Simulation summary

Task: estimate the DFT (r2SCAN) result for Sn2GeSi (P-1).
Answer: average volume per atom 28 A^3/atom